When Ca on Al's site next to Ti on Al's site in wurtzite AlN in P63mc (charge -1, spin 1/2, about Cs symmetry, nucleus: N with 3 Al at 1.86 to 1.87 Å and 1 Ti at 2.05 Å, 2.05 Å from the atom with the most spin) is calculated with PBEsol on HSE06 geometries, the a_iso(¹⁴N) is -3.36 MHz, the ¹⁴N anisotropic hyperfine constant b (A∥ = a + 2b) is 1.28 MHz and the spin density integrated over the atom's Voronoi cell is 0.036 electrons.